DFT results

AgPd<sub>5</sub>S<sub>8</sub> (100) surface in F-43m, alternate slab termination
functional: r²SCAN
surface energy: 0.61 J m-2

beta-W-type Nb<sub>3</sub>In (221) surface
functional: r²SCAN
surface energy: 2.08 J m-2